Simulation summary

Cu in Fm-3m, free-standing 1.14 nm thick (110) film, 9 atomic layers, with 5.5 O atoms/nm² adsorbed in an ordered layer on the top face | RPBE on rescaled r2SCAN geometries (remark: not checked against measurements) | E_ads per O atom (vs. ½ O₂, negative = exothermic, ZPE excluded): -1.26 eV